[DD-RSH-CAM] m-ZrO2, substitutional B impurity at the O site, on the 4e position, fractional coordinates 0.43, 0.17, 0.66 (remark: further charges may be stable): (3+/1+) transition level above the valence band = 4.34 eV, (3+/1+) transition level below the conduction band = 1.93 eV, (1+/1−) transition level above the valence band = 5.20 eV, (1+/1−) transition level below the conduction band = 1.07 eV, (1−/3−) transition level above the valence band = 5.39 eV, (1−/3−) transition level below the conduction band = 0.89 eV
[r2SCAN with HSE06 band edges] SrTiO3 in Imma, substitutional Li impurity at the Sr site (remark: By its imaginary polar vibration the perfect crystal would distort at 0 K, and these numbers are for the undistorted form): (1+/1−) transition level above the valence band = 0.50 eV, (1+/1−) transition level below the conduction band = 2.88 eV
[DFT-HSE06] Cu2CdGeTe2S2 in C2, In on Cd's site: (1+/0) donor level above the valence band = 1.04 eV, (1+/0) donor level below the conduction band = 0.00 eV
[r2SCAN with HSE06 band edges] La2AgP2O in C2/m, substitutional C impurity at the O site (remark: further charges may be stable): (1−/2−) double acceptor level above the valence band = 0.18 eV, (1−/2−) double acceptor level below the conduction band = 0.40 eV
[r2SCAN with HSE06 band edges] Ge(TeO3)2 in P2_1/c, substitutional Sb impurity at the Ge site: (1+/1−) transition level above the valence band = 3.97 eV, (1+/1−) transition level below the conduction band = 1.41 eV
[r2SCAN with HSE06 band edges] AlVO4 in P-1, substitutional Si impurity at the Al site, crystallographic site 2i, (x, y, z) = (0.46, 0.38, 0.71) (remark: further charges may be stable): (1+/0) donor level above the valence band = 3.58 eV, (1+/0) donor level below the conduction band = 1.14 eV
[r2SCAN+rVV10 with HSE06 band edges] ordered Mg0.5Cd0.5Te in Pmn2_1, substitutional Li impurity at the Mg site (remark: further charges may be stable): (0/1−) acceptor level above the valence band = 0.31 eV, (0/1−) acceptor level below the conduction band = 2.04 eV
[DFT-HSE06] SrCu2O4 in I4_1/a, Cu-on-Sr antisite defect: (2+/0) transition level above the valence band = 0.66 eV, (2+/0) transition level below the conduction band = 1.65 eV
[DD-RSH-CAM] weberite-type Y3TaO7 in C222_1, substitutional W impurity at the Ta site: (1+/0) donor level above the valence band = 3.73 eV, (1+/0) donor level below the conduction band = 2.77 eV, (2−/3−) triple acceptor level above the valence band = 4.90 eV, (2−/3−) triple acceptor level below the conduction band = 1.60 eV
[DFT-HSE06] Cu2Al2SeS3 in C2, Al vacancy (remark: further charges may be stable): (0/1−) acceptor level above the valence band = 0.41 eV, (0/1−) acceptor level below the conduction band = 2.44 eV, (1−/2−) double acceptor level above the valence band = 1.03 eV, (1−/2−) double acceptor level below the conduction band = 1.82 eV, (2−/3−) triple acceptor level above the valence band = 1.57 eV, (2−/3−) triple acceptor level below the conduction band = 1.28 eV
[r2SCAN+rVV10 with HSE06 band edges] ordered Cd0.5Zn0.5Se in I-42d, Se-on-Zn antisite defect: (1−/2−) double acceptor level above the valence band = 1.75 eV, (1−/2−) double acceptor level below the conduction band = 0.15 eV
[r2SCAN with HSE06 band edges] Bi3In4S10 in P-1, In vacancy, site 2i at 0.13 0.88 0.06 (remark: further charges may be stable): (3+/1+) transition level above the valence band = 0.41 eV, (3+/1+) transition level below the conduction band = 1.17 eV, (1+/1−) transition level above the valence band = 0.53 eV, (1+/1−) transition level below the conduction band = 1.05 eV